Formula  Symmetry  Theory  Result
ScCu4Cd  F-43m, #216  PBEsol  N(E) within ~0.2 eV of EF 0.502 states/eV per atom
InAlO3  Cmc21, #36  SevenNet-l3i5+D3(BJ) (machine-learned potential)  formation energy from the elements -2.25 eV atom⁻¹